Simulation summary

Calculations on AgInS2 (Pna21) with HSE06 with spin-orbit coupling yield a difference between the direct and fundamental band gaps (HSE06+SOC) of 0.00 eV and a SOC-induced band gap narrowing (HSE06) of 0.01 eV. Calculations on SrPt4As6 (C2/c) with HSE06 with spin-orbit coupling yield a difference between the direct and fundamental band gaps (HSE06+SOC) of 0.07 eV and a SOC-induced band gap narrowing (HSE06) of -0.07 eV. With HSE06 with spin-orbit coupling, we obtain for Sr3PdAs2 (Pnma) a difference between the direct and fundamental band gaps (HSE06+SOC) of 0.00 eV and a SOC-induced band gap narrowing (HSE06) of 0.00 eV. With HSE06 with spin-orbit coupling, we obtain for BaCdSb2 (Pnma) a difference between the direct and fundamental band gaps (HSE06+SOC) of 0.06 eV and a SOC-induced band gap narrowing (HSE06) of -0.11 eV. With HSE06 with spin-orbit coupling, we obtain for ordered GaSb₀.₂₅As₀.₇₅ (P4̄3m) a difference between the direct and fundamental band gaps (HSE06+SOC) of 0.00 eV and a SOC-induced band gap narrowing (HSE06) of 0.16 eV. With HSE06 with spin-orbit coupling, we obtain for CuBiTe₂ (Pnma) a difference between the direct and fundamental band gaps (HSE06+SOC) of 0.12 eV and a SOC-induced band gap narrowing (HSE06) of 0.30 eV. With HSE06 with spin-orbit coupling, we obtain for BaLi₂Se₂ (P3̄m1) a difference between the direct and fundamental band gaps (HSE06+SOC) of 0.45 eV and a SOC-induced band gap narrowing (HSE06) of 0.14 eV. Calculations on AgSbSe (Pnma) with HSE06 with spin-orbit coupling yield a difference between the direct and fundamental band gaps (HSE06+SOC) of 0.00 eV and a SOC-induced band gap narrowing (HSE06) of 0.13 eV. With HSE06 with spin-orbit coupling, we obtain for ScBiSe₃ (P2₁/m) a difference between the direct and fundamental band gaps (HSE06+SOC) of 0.09 eV and a SOC-induced band gap narrowing (HSE06) of 0.51 eV. Calculations on Ga₂BaI₆ (R3) with HSE06 with spin-orbit coupling yield a difference between the direct and fundamental band gaps (HSE06+SOC) of 0.09 eV and a SOC-induced band gap narrowing (HSE06) of 0.12 eV. With HSE06 with spin-orbit coupling, we obtain for In₂ScS₄ (C2/m) a difference between the direct and fundamental band gaps (HSE06+SOC) of 0.24 eV and a SOC-induced band gap narrowing (HSE06) of 0.00 eV. Calculations on TiS₂ (R3̄m) with HSE06 with spin-orbit coupling yield a difference between the direct and fundamental band gaps (HSE06+SOC) of 0.50 eV and a SOC-induced band gap narrowing (HSE06) of 0.04 eV. Calculations on BiScO4 (P2/c) with HSE06 with spin-orbit coupling yield a difference between the direct and fundamental band gaps (HSE06+SOC) of 0.03 eV and a SOC-induced band gap narrowing (HSE06) of -0.04 eV. With HSE06 with spin-orbit coupling, we obtain for BaAs₂O₆ (C2/c) a difference between the direct and fundamental band gaps (HSE06+SOC) of 0.00 eV and a SOC-induced band gap narrowing (HSE06) of 0.00 eV. Calculations on Bi2AsS2 (C2/m) with HSE06 with spin-orbit coupling yield a difference between the direct and fundamental band gaps (HSE06+SOC) of 0.00 eV and a SOC-induced band gap narrowing (HSE06) of 0.56 eV. Calculations on antifluorite Mg₂Si with HSE06 with spin-orbit coupling yield a difference between the direct and fundamental band gaps (HSE06+SOC) of 1.98 eV and a SOC-induced band gap narrowing (HSE06) of 0.01 eV. With HSE06 with spin-orbit coupling, we obtain for CaIn2S4 (Pnma) a difference between the direct and fundamental band gaps (HSE06+SOC) of 0.08 eV and a SOC-induced band gap narrowing (HSE06) of 0.00 eV.